Crystal & Space group & Theory & Elastic shear modulus [GPa] & Elastic modulus [GPa] \\
\hline
Fe3Y2Si6 & #164 & r2SCAN & 63 & 162 \\